r2SCAN on r2SCAN+rVV10 geometries predicts that a surface Ti atom (bonded to 5 N, and to O of the adsorbate; 0.2 Å above the adsorbate-free surface's top heavy atom) beside intact adsorbed acetone on clean TiN(100) slab (surface coverage 0.86 nm⁻²) has a ground-state partial charge on Ti from Bader analysis of 2.01 e and a q_Bader(Ti) with the core hole (hole charge included) of 1.66 e.